First-principles data

1. clean hexagonal La2O3(0001), ordered monolayer of the sulfonic acid C8H18O3S (R-SO3H → RSO3* + H*, R = octyl, H* on a surface anion), areal density 4.99 nm⁻², 2-molecule supercell: rev-vdW-DF2 (remark: this kind of calculation missed its lab check; includes a rearrangement of the surface) ML thickness (top atom of uncoated substrate to top atom of film, leaving out H) 12.7 angstrom
2. bare wurtzite ZnO(10-10), ordered monolayer of the thiol C2H6S (R-SH → RS* + H*, R = ethyl, H* on a surface anion), 3.98 molecules per nm², 2 per cell: rev-vdW-DF2 (remark: this kind of calculation missed its lab check) ML thickness (top atom of uncoated substrate to top atom of film, leaving out H) 3.7 angstrom